First-principles data

Task: estimate the DFT-r2SCAN result for Mn substituting for Si at the (111) twin boundary in MnP-type NiSi (most stable site, one solute atom per 1.14 nm²).
Answer: shortest Mn–Ni interatomic distance involving the solute 2.42 angstrom, shortest Mn–Si interatomic distance involving the solute 2.64 angstrom, atoms-in-molecules (AIM) charge of the Mn solute atom 0.79 e, μ_Hirshfeld(Mn solute) 3.86 Bohr magnetons and Voronoi atomic volume of segregated Mn 13.7 Å³